DFT results

1. hexagonal lanthanum oxide, point defect Fe_{La}, charge +1, spin 3, about Cs symmetry, nucleus: O with 1 Fe at 1.90 Å and 3 La at 2.49 to 2.67 Å, 1.9 Å from the atom with the most spin, mean of 2 alike: r²SCAN on HSE06 geometries (remark: in a test radical the isotropic part was over 25% off the all-electron value) ¹⁷O isotropic hyperfine coupling constant -11.3 MHz, ¹⁷O dipolar hyperfine coupling T (A∥ = a_iso + 2T) 1.26 MHz
2. diamond-cubic germanium, In_{Ge}–V_{Ge} pair, at the measured lattice, charge 0, spin 1/2, about C2h symmetry, nucleus: Ge with 3 Ge at 2.45 to 2.49 Å and 1 In at 2.90 Å, 3.8 Å from the atom with the most spin, mean of 4 alike: r²SCAN on HSE06 geometries (remark: probably depends on the cell's size; sensitive to the k-mesh; rough, as it's sensitive to the k-mesh; the isotropic part lacks core polarization) a_iso(⁷³Ge) -6.28 MHz, uniaxial part (A∥ − A_iso)/2 of the Ge-73 hyperfine tensor -1.22 MHz
3. Ag3Sn (Pmmn), D0a structure, axes b < c < a, in tension along [001], other stresses relaxed: r2SCAN deformation energy ΔE at 13.8% strain in tension 45.2 meV atom⁻¹, deformation energy ΔE at 15% strain in tension 51.5 meV atom⁻¹
4. O-covered Ir(111) (0.25 ML, fcc sites, 2×2), surface Ir atom (bonded to 9 Ir, and to P of the adsorbate; 1.0 Å below the adsorbate-free surface's top heavy atom) beside intact adsorbed PCl3, adsorbate coverage of 0.98 per nm²: r²SCAN+rVV10 (remark: at best metastable, as a reacted form is lower) minimum Ir–Ir bond length 2.73 Å, longest Ir–Ir bond 2.87 Å, Ir(surface)-P(adsorbate) bond distance 2.18 Å